Simulation summary

We ran PBEsol+DMFT on Nb3Co4Zn [R-3m] and found that its highest long-lived on-site d-electron moment in the paramagnetic (PM) phase is 0.908 μB, its maximum instantaneous local moment of a d shell is 1.761 μB and its QP mass enhancement is 2.286.